At the r2SCAN+rVV10 level, the (010) face of Sc2AlNbO7 [Cm, #8] (8.9 Å thin film) shows a surface energy γ of 1.46 J m-2.

According to revTPSS, BaSi7P10 [P1, #1] has a calculated largest gap near EF of 0.803 eV and a calculated HOMO-LUMO gap of 0.803 eV.

According to PET-OMat-S (machine-learned potential), NaLiMn3Te4 [Cm] has a mean atomic volume of 30.0 A^3/atom.

According to r²SCAN, a thin film exposing the (001) face of Rb2HgGeSe4 (slab thickness of about 14 Å, indexed in the ordered cell, Se atoms nearest the surface replaced with Te) (remark: doubtful: the cells may differ in a second way, such as a distortion that only some of them made, so their differences needn't come from the stated change) has an electron affinity (EA) of 3.68 eV.

According to HSE06, neutral carbon on the nitrogen site (site 2 of 5) in Nb6WC2N5 [P1, #1] (28-atom host supercell) has an average DOS within approximately ±0.4 eV of the Fermi level of 0.304 states/eV per atom.

According to LDA, the (100) face of NaCd2InS4 [I-42m, #121] (12.1 Å thin film) has an electron affinity (EA) of 4.61 eV.

According to r²SCAN, the (010) face of Ga2AlAsSe3 [Cm, #8] (3.9 Å thin film) has a VBM depth below vacuum of 6.26 eV.

According to PBEsol, a neutral nitrogen interstitial defect in ScZrP2 [R-3m, #166] (52-atom supercell, elemental reference states) has an energy of formation of 1.11 eV.

At the r²SCAN level, the (11-20) surface of MgCdSSe [P3m1] (6.3 Å film) shows a VBM depth below vacuum of 6.35 eV.

According to r²SCAN, neutral iridium on the zinc site in Ir2ZnGa [P4/mmm, #123] (32-atom host supercell) has an average DOS within approximately ±0.4 eV of the Fermi level of 0.328 states/eV per atom.

According to PBEsol, ordered Na2AgI0.5Cl2.5 [C2/m, #12] has a calculated VBM–CBM gap of 2.00 eV.

According to HSE06, the (10-10) face of Mg2Ni3In [P63/mmc, #194] (8.8 Å thin film) has an average DOS within approximately ±0.2 eV of the Fermi level of 0.384 states/eV per atom.

According to HISS, the (101) surface of Ti4TaRu5 [P4/mmm] (12.0 Å film) (remark: doubtful: it includes the strain energy of another functional's geometry) has a surface energy γ of 3.34 J m-2.

According to PET-OMat-S (machine-learned potential), BSiGeP [P-4] has an enthalpy of formation of -0.08 eV atom⁻¹.

At the PBEsol level, the (100) face of Co3NiSiGe [Pmn21, #31] (3.7 Å thin film) shows a calculated VBM–CBM gap of 0.00 eV.

At the r2SCAN+rVV10 level, an isolated sheet of Sn2Te3 [R-3m, #166] (2 monolayers) (remark: doubtful) shows an average DOS within approximately ±0.2 eV of the Fermi level of 0.486 states/eV per atom.